First-principles data

crystal, space group, method, result
trigonal PbMgTeO6, "P-31c, trigonal", r2SCAN+rVV10, density 6.97 g/cm³; energy above competing phases 64 meV/atom; cohesive energy 4.23 eV/atom
rhombohedral Sn5V6O24, "R3, rhombohedral", r²SCAN, density 3.79 g/cm³; energy above competing phases 44 meV/atom; cohesive energy 5.39 eV/atom
full-Heusler ScAu2Al, -, r²SCAN, density 11.01 g/cm³; energy above competing phases 30 meV/atom; cohesive energy 4.35 eV/atom; states at Fermi level 0.44 per eV per atom
Cs3Ga3Te2S4, C2/c, r2SCAN+rVV10, density 4.06 g/cm³; energy above competing phases 44 meV/atom; cohesive energy 3.51 eV/atom
orthorhombic La2CuPd5S8, "Pmmm, orthorhombic", GGA-PBEsol, density 6.32 g/cm³; states at Fermi level 0.24 per eV per atom
tetragonal TaMnGa4Al2, "P4/nmm, tetragonal", r²SCAN, density 7.13 g/cm³; energy above competing phases 164 meV/atom; cohesive energy 3.80 eV/atom; states at Fermi level 0.30 per eV per atom
triclinic CeFeGe2, "P-1, triclinic", r²SCAN, density 7.27 g/cm³; energy above competing phases 34 meV/atom; cohesive energy 4.61 eV/atom; states at Fermi level 0.53 per eV per atom
Na4Zr4In3N2, P3m1, r2SCAN+rVV10, density 4.84 g/cm³; energy above competing phases 72 meV/atom; cohesive energy 4.28 eV/atom; states at Fermi level 0.45 per eV per atom